Crystal  Case  Theory  Remark  C_Q(⁶⁷Zn) [MHz]  ηQ
amorphous InGaZnO4  Zn atom (neighbours O at 1.94, 1.99 and 2.12 Å; H at 1.54 Å; nearest metal Zn at 3.05 Å; 1.54 Å from the defect) at an O vacancy holding one H (charge -1; as H on metal; the missing O was bonded to 2 Ga and 2 Zn; nearest metals Zn at 2.0 Å, Ga at 2.0 Å, Zn at 2.0 Å, Ga at 2.4 Å and Zn at 3.3 Å)  DFT (r2SCAN)  such values missed their lab check; a learned potential made the glass; metals trap two of the electrons, and in HSE06 such forms are almost never as stable as charge +1  -30.6  0.71